{"compound": "Sm2Pd5Cu5", "space_group": "No. 47", "system": "neutral V_Cu", "method": "r2SCAN", "remark": "4f moments left out", "change in net magnetic moment per vacancy [μ_B]": 0.00}
{"compound": "InGaTeSe", "space_group": "P-6m2", "system": "neutral Se vacancy", "method": "r2SCAN", "change in net magnetic moment per vacancy [μ_B]": 0.00}
{"compound": "NiCoO3", "space_group": "No. 148", "system": "neutral V_O", "method": "r2SCAN", "change in net magnetic moment per vacancy [μ_B]": 0.00}
{"compound": "Cu7Ag", "space_group": "Pmmm", "system": "neutral Cu vacancy", "method": "r2SCAN", "change in net magnetic moment per vacancy [μ_B]": 0.00}